First-principles data

| Compound | Symmetry | Case | Theory | Remark | Result |
|---|---|---|---|---|---|
| sinoite (disilicon dinitride oxide) | - | hydrogen interstitial defect neighboring silicon-site phosphorus, charge +1, spin 1/2, about C1 symmetry, nucleus: N with 3 Si at 1.72 to 1.73 Å, 2.52 Å from the atom with the most spin | DFT-HSE06 | this charge is never the stable one | principal ¹⁴N hyperfine value (smallest in size) 3.92 MHz; principal ¹⁴N hyperfine value (middle in size) 3.93 MHz; principal ¹⁴N hyperfine value (largest in size) 10.0 MHz; core-polarization part of the isotropic ¹⁴N hyperfine coupling -1.74 MHz |
| α-quartz silicon dioxide | P3<sub>2</sub>21 | hydrogen interstitial defect neighboring oxygen-site carbon, spin-polarized, total moment 1 μB at charge state 0 and 0 μB at charge state -1 | DD-r2SCAN | - | mass-weighted displacement ΔQ between the charge states (0/-1) 1.65 amu^½ Å; largest displacement of an atom between the charge states (0/-1) 0.14 Å |